Computed values

We ran MACE-MPA-0 (machine-learned potential) on Al6SbAs5 [R3, #146] (remark: without LO-TO splitting) and found that its highest phonon wavenumber at q = 0 (without LO–TO splitting) is 325 cm-1.